Simulation summary

r²SCAN predicts that PtHf4Si5 (space group C2/m, No. 12) has a density ρ of 10.60 g/cc, an energy above the convex hull of competing phases of 44 meV/atom, a cohesion energy of 6.27 eV atom⁻¹ and a density of states at the Fermi level of 0.26 per eV per atom. r²SCAN gives Cu3Ni3Te (space group P63/mmc, No. 194) a density ρ of 9.10 g/cc, an energy above the convex hull of competing phases of 238 meV/atom, a cohesion energy of 3.81 eV atom⁻¹ and a density of states at the Fermi level of 0.62 per eV per atom.